First-principles data

Task: estimate the transition-state theory on HSE06-D3(BJ)//r²SCAN+rVV10 result for the reaction O-H* + Mo(MeCp)(CO)2(NO) → O-Mo(CO)2(NO)* + MeCpH (Mo(MeCp)(CO)2(NO) = dicarbonyl(methylcyclopentadienyl)(nitrosyl)molybdenum) on amorphous SiO2 film surface with an areal OH density of 4.1/nm² (1.45 nm² cell, gas at 10 Pa) (remark: r2SCAN+rVV10 missed its lab check on sticking probabilities; one patch of a glass that a learned potential made; the slab has a lower form).
Answer: base-10 logarithm of the per-site net rate in s⁻¹ at 150 °C, assuming no competing reactions -8.4, base-10 logarithm of the per-site net rate in s⁻¹ at 250 °C, assuming no competing reactions -6.9, base-10 logarithm of the per-site net rate in s⁻¹ at 350 °C, assuming no competing reactions -6.0 and base-10 logarithm of the per-site net rate in s⁻¹ at 450 °C, assuming no competing reactions -5.3

Q: What does transition-state theory on rev-vdW-DF2//r²SCAN+rVV10 give for the reaction O-H* + Ru(tmm)(CO)3 → O-Ru(CO)3(tmm·H)* (Ru(tmm)(CO)3 = tricarbonyl(trimethylenemethane)ruthenium) at a full inhibitor layer of acetic acid (bound by AcOH + OH* → C2H3O2* + H2O; 5.4 per nm²) on amorphous Al2O3 with 7.2 OH per nm² (1.11 nm² cell, gas at 10 Pa) (remark: not checked against measurements; a surface atom is drawn up, over an unknown barrier; from a constrained structure, not a true saddle; one patch of a glass that a learned potential made; the final products' energy is unknown; the reference layer relaxed to a lower form; the slab has a lower form; with estimated vibrations)?
A: The base-10 logarithm of the per-site net rate in s⁻¹ at 150 °C, assuming no competing reactions is -43.6, the base-10 logarithm of the per-site net rate in s⁻¹ at 250 °C, assuming no competing reactions is -35.6 and the base-10 logarithm of the per-site net rate in s⁻¹ at 350 °C, assuming no competing reactions is -30.2.

Task: estimate the transition-state theory on rev-vdW-DF2//r²SCAN+rVV10 result for the reaction [C5H14NSi]* + Hf(NMe2)4 → NMe2* + [C5H14NSi]Hf(NMe2)3* (Hf(NMe2)4 = tetrakis(dimethylamido)hafnium) at a full inhibitor layer of (dimethylamino)trimethylsilane (bound by SiMe3(NMe2) → SiC5H14N* + ½ H2; 1.9 per nm²) on Ru(0001) (clean surface) (1.57 nm² cell, gas at 10 Pa) (remark: not checked against measurements; from a constrained structure, not a true saddle; the product can fall back, so it assumes a further step that takes 1 s; with estimated vibrations).
Answer: base-10 logarithm of the per-site net rate in s⁻¹ at 150 °C, assuming no competing reactions -25.0, base-10 logarithm of the per-site net rate in s⁻¹ at 250 °C, assuming no competing reactions -22.7 and base-10 logarithm of the per-site net rate in s⁻¹ at 350 °C, assuming no competing reactions -22.2

Q: What does transition-state theory on r²SCAN+rVV10 give for the reaction O-H* + Ru(tmm)(CO)3 → O-Ru(CO)3(tmm·H)* (Ru(tmm)(CO)3 = tricarbonyl(trimethylenemethane)ruthenium) at a full inhibitor layer of bis(dimethylamino)dimethylsilane (bound by SiMe2(NMe2)2 + H* → SiC4H12N* + C2H7N; 2.0 per nm²), less one molecule per cell, on β-phase Si3N4(0001) covered by 6.0 OH and 6.0 NH per nm² (1.50 nm² cell, gas at 10 Pa) (remark: not checked against measurements; the product can fall back, so it assumes a further step that takes 1 s; the slab has a lower form; with estimated vibrations)?
A: The base-10 logarithm of the per-site net rate in s⁻¹ at 150 °C, assuming no competing reactions is -10.2, the base-10 logarithm of the per-site net rate in s⁻¹ at 250 °C, assuming no competing reactions is -10.2 and the base-10 logarithm of the per-site net rate in s⁻¹ at 350 °C, assuming no competing reactions is -10.9.

Task: estimate the transition-state theory on optB88-vdW//r²SCAN+rVV10 result for the reaction O-H* + Hf(MeCp)2Me2 → O-Hf(MeCp)2Me* + CH4 (Hf(MeCp)2Me2 = dimethylbis(methylcyclopentadienyl)hafnium) at a full inhibitor layer of bis(dimethylamino)dimethylsilane (bound by SiMe2(NMe2)2 + H* → SiC4H12N* + C2H7N; 1.7 per nm²), less one molecule per cell, on amorphous HfO2 film surface with an areal OH density of 6.7/nm² (1.19 nm² cell, gas at 10 Pa) (remark: not checked against measurements; one patch of a glass that a learned potential made; with estimated vibrations).
Answer: base-10 logarithm of the per-site net rate in s⁻¹ at 150 °C, assuming no competing reactions -0.1, base-10 logarithm of the per-site net rate in s⁻¹ at 250 °C, assuming no competing reactions 1.6 and base-10 logarithm of the per-site net rate in s⁻¹ at 350 °C, assuming no competing reactions 1.0

Q: What does transition-state theory on rev-vdW-DF2//r²SCAN+rVV10 give for the reaction Mo(CO)6 → Mo(CO)5* + CO* at a full inhibitor layer of trimethoxy(propyl)silane (bound by Si(nPr)(OMe)3 → SiC5H13O2* + CH2O* + ½ H2; 2.0 per nm²), less one molecule per cell, on bare Mo(110) (1.54 nm² cell, gas at 10 Pa) (remark: not checked against measurements; from a constrained structure, not a true saddle; the inhibitors move aside, over an unknown barrier; with estimated vibrations)?
A: The base-10 logarithm of the per-site net rate in s⁻¹ at 150 °C, assuming no competing reactions is 4.1, the base-10 logarithm of the per-site net rate in s⁻¹ at 250 °C, assuming no competing reactions is 3.9 and the base-10 logarithm of the per-site net rate in s⁻¹ at 350 °C, assuming no competing reactions is 3.7.

Q: What does transition-state theory on rev-vdW-DF2//r²SCAN+rVV10 give for the reaction Hf(OtBu)4 → C16H35HfO4* + H* (by C-H scission; Hf(OtBu)4 = tetrakis(tert-butoxo)hafnium) at a full inhibitor layer of trimethoxy(propyl)silane (bound by Si(nPr)(OMe)3 → SiC5H13O2* + CH2O* + ½ H2; 2.0 per nm²), less one molecule per cell, on W(110) (clean surface) (1.48 nm² cell, gas at 10 Pa) (remark: not checked against measurements; assumes that the H is carried off; the reference layer relaxed to a lower form; with estimated vibrations)?
A: The base-10 logarithm of the per-site net rate in s⁻¹ at 150 °C, assuming no competing reactions is -0.7, the base-10 logarithm of the per-site net rate in s⁻¹ at 250 °C, assuming no competing reactions is -2.0 and the base-10 logarithm of the per-site net rate in s⁻¹ at 350 °C, assuming no competing reactions is -2.8.